* gas-phase dissociative ionization e⁻ + InMe2(nBu) → InMe(nBu)⁺ + CH3 + 2 e⁻: ωB97M-V//ωB97X-D3(BJ) (remark: not checked against measurements) thermochemical threshold energy at 0 K 8.27 eV